r2SCAN+rVV10 run on an adatom of Sc on free-standing monolayer 2H-MoTe2 (remark: the same atoms are lower as another defect; not checked against measurements) finished: neutral formation energy referenced to hcp Sc = 2.29 eV
rev-vdW-DF2 run on bare iridium (111) substrate, band of the Ir-O stretch of O bonded to Ir and Mo (2 modes per cell) at the reacting site before the step MoO2Cl* → MoO2* + Cl* (earlier: MoO2Cl2 dissociates at its bond to Cl), 1.0 nm² per periodic cell (remark: not checked against measurements) finished: IR intensity per cell with the field normal to the surface = 2.3 km/mol
r2SCAN with HSE06 band edges run on rutile germanium dioxide, ruthenium substitutional on germanium (RuGe), at the chemical-potential limit giving the lowest formation energy, Δμ(Ru) = 0 eV, Δμ(Ge) = -1.86 eV (elemental references) (remark: not checked against measurements) finished: defect formation energy of the +2 charge state for EF at the valence band edge = -1.32 eV, defect formation energy of the +1 charge state for EF at the valence band edge = -0.92 eV, defect formation energy of the 0 charge state for EF at the valence band edge = 0.36 eV, defect formation energy of the -1 charge state for EF at the valence band edge = 3.60 eV, ΔHf (EF = E_VBM + Eg/2) = 0.36 eV
CCSD(T)//ωB97X-D3(BJ) run on gas-phase dissociative electron attachment e⁻ + ScH(NMe2)2 → Sc(NMe2)2⁻ + H (remark: not checked against measurements) finished: thermodynamic energy threshold E_thr at 0 K = 2.41 eV
binary-encounter-Bethe (BEB) theory on G0W0 levels//ωB97X-D3(BJ) run on gaseous Si(OH)2(OEt), name: ethoxodihydroxosilicon (remark: this method missed its lab check) finished: maximum total electron ionization cross section σ_max = 14.4 Å²
rev-vdW-DF2 run on HF/Si-terminated NbSi₂(10-12) with an F precoverage of 16.3 nm⁻², slab cell with a surface area of 1.53 nm² (remark: the surface itself rearranges; the layer has a lower arrangement that the search missed; may include a further rebuilding of the surface) finished: adsorbate net charge from Bader charge analysis = -0.01 e, change in surface work function after adsorption = 0.02 eV, largest harmonic frequency of the adsorbed species = 3776 1/cm
rev-vdW-DF2 run on SiH₄ adsorbed on Cl-precovered Ru(0001) with 5.9 Cl atoms per nm², slab cell with a surface area of 1.02 nm² (remark: a pose with a barely broken bond is lower; an adsorbed state may be short-lived; only a state on top of the layer, and a chemisorbed one may have been missed; it may split as it lands) finished: Si–H bond length in the adsorbate = 1.49 Å
r2SCAN+rVV10 run on W(110) with an ordered (2×1) O adlayer in triply coordinated sites at θ = 1/2, reaction H2O → OH* + H* (dissociative adsorption), in-plane supercell area 1.13 nm² finished: zero-point correction to Ea from the adsorbed state = -0.12 eV, difference in zero-point energy between the transition state and the separated reactants = -0.03 eV, ΔE_ZPE of adsorption, prior to reaction = 0.09 eV, ΔZPE of reaction (separated reactants → product) = 0.08 eV
transition-state theory with Eckart tunneling on r2SCAN-D4//ωB97X-D3(BJ) run on the gas-phase protolysis TaH2(CH3O)3 + H2 → TaH3(CH3O)2 + CH3OH (remark: the same calculation in ωB97M-V missed its lab check on rates) finished: log₁₀ of the second-order rate constant (cm³ molecule⁻¹ s⁻¹) in the infinite-pressure limit at 100 °C = -28.5, log₁₀ of the second-order rate constant (cm³ molecule⁻¹ s⁻¹) in the infinite-pressure limit at 200 °C = -24.8, log₁₀ of the second-order rate constant (cm³ molecule⁻¹ s⁻¹) in the infinite-pressure limit at 300 °C = -22.6, log₁₀ of the second-order rate constant (cm³ molecule⁻¹ s⁻¹) in the infinite-pressure limit at 400 °C = -21.1
harmonic transition-state theory on RPBE//rev-vdW-DF2 run on Langmuir–Hinshelwood step MoO₂Cl₂* + Al* → MoO₂Cl* + AlCl* on the (321) surface of Mo precovered with 5.4 Al per nm², slab cell with a surface area of 1.11 nm² (remark: it may split as it lands; may be too fast, as any rise to the separated fragments isn't counted) finished: base-10 logarithm of the per-site forward rate constant in s⁻¹ at 200 °C and unit coverages = 8.9, base-10 logarithm of the per-site forward rate constant in s⁻¹ at 300 °C and unit coverages = 9.6, base-10 logarithm of the per-site forward rate constant in s⁻¹ at 400 °C and unit coverages = 10.1
PBEsol ΔSCF on r2SCAN+rVV10 geometries run on hydroxylated (-111) surface of monoclinic HfO₂ with 2.3 terminal and 2.3 bridging OH groups per nm², C atom (bonded to 3 H and O; C-O 1.43 Å; one of 3 alike) of intact adsorbed Ti(OMe)4, areal coverage of 0.76 per square nanometer (remark: not checked against measurements; a bond of the surface opens) finished: core-level C 1s binding-energy shift (relative to C bonded to 3 H and O in gaseous Ti(OMe)4) = -0.18 eV
r2SCAN+rVV10 run on bare m-ZrO₂(001) with adsorbed O₂, associative (non-dissociative) adsorption at 0.93 nm⁻² (remark: the surface is metastable, as it has a lower form) finished: Q_Bader(adsorbate), net = -0.03 e, ΔE_vac on adsorption = -0.26 eV, absolute net spin population of the adsorbate from Hirshfeld analysis = 1.92 μ_B
HSE06 run on alpha-quartz SiO2 in P3221, Ge on Si's site next to interstitial K, charge 0, spin 1/2, about C1 symmetry, nucleus: O with 2 Si at 1.60 to 1.63 Å, 4.32 Å from the atom with the most spin (remark: this charge is never the stable one) finished: oxygen-17 hyperfine interaction tensor eigenvalue closest to zero = -3.52 MHz, ¹⁷O principal hyperfine coupling constant (middle by magnitude) = -3.63 MHz, principal component of A(¹⁷O) with the largest absolute value = -8.89 MHz, core-polarization contribution to the ¹⁷O isotropic hyperfine coupling constant = 1.28 MHz
r2SCAN run on gallium zinc oxide (amorphous, 1 Ga per 2 Zn), O atom (bonded to 1 Ga and 3 Zn; 2.76 Å from the defect) at an O vacancy with one H 3.9 Å away (charge -1; as H on metal; the missing O was bonded to 1 Ga and 3 Zn; the metals nearest to the vacant site are Zn at 1.5 Å, Zn at 1.6 Å, Zn at 1.8 Å, Zn at 2.0 Å and Zn at 3.3 Å) (remark: such values missed their lab check; a learned potential made the glass; metals trap two of the electrons, and in HSE06 such forms are almost never as stable as charge +1) finished: oxygen-17 quadrupolar coupling C_Q = -1.91 MHz, quadrupolar asymmetry parameter ηQ = 0.89
LC-ωPBE-D3(BJ)/SMD//B3LYP-D4 run on the aqueous cleavage of the Sn-O bond of Sn(OH)2F-OSn(OH)3 (a cluster model of SnO2) by H2O2 (keeping its O-O bond), 3 further explicit waters, etchant at 1 mol/L, a path on which the metal first binds the new group (remark: this method missed its lab check; includes the metal's uptake of water; the metal may hold too few waters; forms with a further bridge, which can be much lower, were left out) finished: ΔG of the reactant complex vs. separated reactants (25 °C) = -82.7 kJ mol⁻¹, ΔG of TS1 for Sn-O bond formation at 25 °C with respect to the separate reactants = -65.6 kJ mol⁻¹, G_rel of the 1st intermediate (intact bond, new metal-bound group other than H2O, T = 25 °C, referenced to separated reactants) = -93.5 kJ mol⁻¹, ΔG‡(TS2, H transfer) measured from the separated reactants at 25 °C = -70.5 kJ mol⁻¹, ΔG of the second intermediate vs. separated reactants (bond intact, new ligand other than H2O on the metal, 25 °C) = -97.6 kJ mol⁻¹, Gibbs free energy of TS3 (Sn-O bond cleavage and H transfer) relative to the separated reactants at 25 °C = -49.3 kJ mol⁻¹
r2SCAN run on amorphous In-Ga-Zn oxide (In:Ga:Zn = 5:1:3), Ga atom (bonded to 4 O; 2.96 Å from the defect) at an O vacancy (charge +2; the missing O was bonded to 2 In and 1 Ga; nearest metals In at 1.4 Å, In at 2.5 Å, Zn at 2.9 Å, Ga at 3.0 Å and Zn at 3.3 Å) (remark: such values missed their lab check; a learned potential made the glass; includes a lasting rearrangement of the glass; the sign means little, as η is near 1) finished: ⁷¹Ga NMR quadrupolar coupling parameter C_Q = 10.0 MHz, quadrupolar asymmetry parameter ηQ = 0.96